Simulation summary

a tunnelling model on HSE06 (our DFT code, unrelaxed) run on As substituting for Si in the amorphous Ti0.50(Si,Ge)0.50 contact film on Si0.5Ge0.5 (site 7 with 7 Ti, 2 Ge and 1 Si neighbors, wide sample 3) finished: decimal logarithm of the specific contact resistivity in ohm cm² = -8.86
r2SCAN (our DFT code, relaxing) run on Σ13(510) Mo grain boundary with S at interstitial site 1 and S substituted at the tight site finished: GB segregation energy E_seg per defect = -2.50 eV, grain-boundary free volume = 1.12 Å, specific resistance = 1.457 fΩ m²
a tunnelling model on HSE06 + spin-orbit coupling run on interstitial As in the amorphous film of an a-Ti0.50Si0.50/Si contact (site 3, 2 Ti and 6 Si neighbors, sample 6) finished: decimal logarithm of the specific contact resistivity in ohm cm² = -9.10
PET-MAD (a learned potential) run on Σ5(210) boundary in Rh with F segregated interstitially at both position 1 and position 2 finished: GB segregation energy E_seg per defect = -2.06 eV, grain-boundary energy γ_GB = -2.71 J/m2, grain-boundary free volume = 1.49 Å
PET-MAD (a learned potential) run on +9%-strained Mg(1 ML)/Mo(110) surface with adsorbed oxygen finished: adsorption energy of oxygen at a coverage of 1/4 ML = -5.31 eV, differential O chemisorption energy (1/4 → 1/2 ML) = -6.07 eV, differential O adsorption energy from 1/2 to 1 ML = -5.21 eV, perpendicular O vibrational frequency at 1/4 ML = 232 1/cm
PET-MAD (a learned potential) run on oxygen jump along the NH-Si⁴⁺-CH2 linkage in model B of the interface between (001) silicon and SiO2 (NH and CH2 each in place of oxygen, around site 9, Si-O-Si bond angles of 137° and 151°) finished: reaction energy of the hop = -2.23 eV, activation barrier E_a for the diffusion jump = 1.54 eV
HSE06 hybrid DFT run on O jump along O–Si(IV)–O in a-SiO2 (model B, site 50, ∠Si–O–Si = 129° and 134°, ε = -2.1%) finished: formation energy referenced to the atom in crystalline Si = 4.31 eV, activation barrier E_a for the diffusion jump = 2.12 eV
a tunnelling model on HSE06 + spin-orbit coupling run on In-doped a-Ti0.33Si0.67/Si contact (sample 2, dopant on Si site 1 in plane 2, with 4 Si neighbors) finished: decimal logarithm of the specific contact resistivity in ohm cm² = -8.82
r2SCAN (CP2K, on a learned potential's structure, spin orbit: False) run on Ga migration along Ge–O–Si²⁺ (Ge on a Si²⁺ site) at the Si(001)/SiO2 interface under +3.0% strain (model B, across bridge 13, Si–O–Si angle 143°) finished: reaction energy of the hop = 1.12 eV, activation barrier E_a for the diffusion jump = 1.41 eV
LDA (CP2K, on a learned potential's structure) run on second configuration of the Ir Σ19(331) GB finished: specific resistance = 0.4349 fΩ m²
PET-MAD (a learned potential) run on Σ13(320) GB in Cu containing a monovacancy at the open site (3× supercell) finished: GB segregation energy E_seg per defect = 0.227 eV, grain-boundary energy γ_GB = 1.16 J/m2, grain-boundary free volume = 0.417 Å
PET-MAD (a learned potential) run on phosphorus jump along Si(IV)-O-Si(IV) in amorphous SiO2 model A with net charge +1 (across bridge 5, Si-O-Si bond angle of 125°) finished: reaction energy of the hop = -0.0724 eV, activation barrier E_a for the diffusion jump = 2.08 eV
r2SCAN (our DFT code, on VASP's structure) run on As-doped a-Ti0.50Ge0.50/Ge contact (sample 2, dopant on Ge site 1 in plane 3, with 4 Ge neighbors) finished: dopant segregation energy referenced to the bulk = -0.472 eV, electron Schottky barrier shift Δφ_Bn = -0.374 eV
PET-MAD (a learned potential) run on O/V/Co/V(110) at -4.8% strain finished: adsorption energy of oxygen at a coverage of 1/4 ML = -5.94 eV, differential O chemisorption energy (1/4 → 1/2 ML) = -5.26 eV, differential O adsorption energy from 1/2 to 1 ML = -4.20 eV, perpendicular O vibrational frequency at 1/4 ML = 544 1/cm
r2SCAN (VASP, relaxed, force limit: 0.01) run on As for Si in plane 1 (site 1, with 4 Si as neighbours) at a contact of amorphous Y0.33Si0.67 on Si, sample 4 finished: dopant segregation energy referenced to the bulk = -0.575 eV, electron Schottky barrier shift Δφ_Bn = -0.265 eV, dopant-induced volume change = 5.52 Å³
PET-MAD (a learned potential) run on Σ11(113) grain boundary in Cu with B at interstitial site 1 and H at interstitial site 2 finished: GB segregation energy E_seg per defect = -0.373 eV, grain-boundary energy γ_GB = -0.785 J/m2, grain-boundary free volume = 0.692 Å